Computed values

We ran r²SCAN on interstitial C next to interstitial F in 4H-SiC (P63mc) (4H polytype, charge -3) (remark: such values missed their lab check) and found that its initial-state C 1s core-level binding energy shift relative to the pristine crystal for an atom 3.6 Å from the defect center is -1.11 eV, its initial-state C 1s core-level binding energy shift relative to the pristine crystal for an atom 3.7 Å from the defect center is -1.58 eV and its initial-state C 1s core-level binding energy shift relative to the pristine crystal for an atom 4.1 Å from the defect center is -1.41 eV.